DFT results

Q: What does PBEsol give for La₂Pd₂Sn in Immm, No. 71?
A: The density of electronic states g(E) within roughly 0.2 eV on either side of the Fermi level is 0.398 states/eV per atom, the G_Hill is 29.06 GPa, the VRH-averaged elastic modulus E is 78.41 GPa, the free-carrier plasma energy averaged over all directions is 2.610 eV, the ρ_0λ averaged over transport directions is 32.96 10⁻¹⁶ Ω m² and the Poisson's ratio (Hill) is 0.349.

Q: What does PBEsol give for BaTiS3 in R-3c?
A: The wavenumber of the lowest-lying optical phonon at the Brillouin zone centre (negative if imaginary) is -78.49 cm^-1.

Task: estimate the vdW-DF2 result for CoNi₅ in Cmmm, No. 65 (at the lattice parameters of CoCu₅).
Answer: total magnetic moment per atom 0.82 Bohr magnetons per atom

Q: What does r2SCAN+rVV10 give for ZrIr2Pd in P4/mmm (on the lattice of ZrIr2Ni)?
A: The theoretical VBM–CBM gap is 0.00 eV.